DFT (r2SCAN) run on Co3Ir (Pmm2) finished: average Bader charge of Co = 0.22 e, average Bader charge of Ir = -0.67 e
r²SCAN+rVV10 shifted to the HSE06 gap run on C12H24CaCl2N6O7 (C2) finished: n(0) = 1.64, optical permittivity ε_opt = 2.68, real refractive index (589 nm) = 1.66, Δn(λ → ∞) = 0.126, optical anisotropy Δn (589 nm) = 0.135, Abbe value = 44